Simulation summary

- lanthanum sodium telluride LaNa$_3$Te$_3$ (R$\bar{3}$): r2SCANh absorption edge at α = 10 μm⁻¹ 3.476 eV, 589 nm reflectivity 17.08 %, optical constant n at 589 nm 2.409, extinction coefficient at 589 nm 0.000, optical constant n at 193 nm 1.804, extinction coefficient at 193 nm 1.872
- FeAs$_3$O$_7$ (C222$_1$): HSE12 (remark: not the ground state) maximum site-projected spin moment 1.098 Bohr magnetons